Formula, System, Theory, Result
clean (11-20)-oriented AlN surface, "reaction SiH2Cl2(g) → SiH2Cl* + Cl* (dissociative adsorption; SiH2Cl goes to the N atom and Cl to the Al atom) at two bonded surface atoms (bare Al and bare N), 1.07 nm² supercell", r2SCAN+rVV10, length of the new Si-N bond in the product 1.70 Å; length of the new Cl-Al bond in the product 2.15 Å
(0001) face of β-Si3N4 bearing 6.0 NH2 and 6.0 NH per 100 Å², "reaction Si-N-H* + Si2Cl6 → Si-N-Si(SiCl3)Cl2* + HCl (next cycle's ligand exchange; following N-H* + SiCl4 → N-SiCl3* + HCl and then N-SiCl3* + NH3 → N-SiCl2(NH2)* + HCl and then N-SiCl2(NH2)* + NH3 → N-SiCl(NH2)2* + HCl and then N-SiCl(NH2)2* + NH3 → N-Si(NH2)3* + HCl; the grafted Si is bonded to one NH of the surface; SiCl3 = trichlorosilyl), 1.50 nm² supercell", r2SCAN+rVV10, length of the new Si-N bond in the product 1.68 Å